Computed values

Calculations on PbCdS2 in R-3m with GGA-PBEsol yield a m_e* of 0.23 m0.